Simulation summary

| formula | space group | case | method | remark | surface energy γ [J m-2] |
|---|---|---|---|---|---|
| Ta2AsP | Imm2 | (010) surface, 6.8 Å slab | SevenNet-0 (machine-learned potential) | - | 1.84 |
| In4NPAs2 | R3m | (11-20) surface, 6.1 Å slab | r2SCAN | doubtful: it includes the strain energy of another functional's geometry | 0.55 |
| GeSiO4 | Cmmm | (100) surface, 6.1 Å slab | MACE-MPA-0 (machine-learned potential) | - | 0.93 |
| Al2PAs | R3m | (11-20) surface, 3.9 Å slab | PBE+D3(BJ) | doubtful: it includes the strain energy of another functional's geometry | 0.92 |
| Ni2GeSi | P2_1 | (100) surface, 9.3 Å slab | PBE | - | 0.56 |
| FeTi2S2Se2 | C2/m | (001) surface, 15.7 Å film | MACE-MPA-0 (machine-learned potential) | - | 1.00 |
| Hf2Ga | I4/mcm | (101) surface, 8.3 Å slab | PBE | - | 1.81 |
| GeSiN2O | P2_1 | (100) surface, 9.7 Å slab | RPBE | doubtful: it includes the strain energy of another functional's geometry | 1.48 |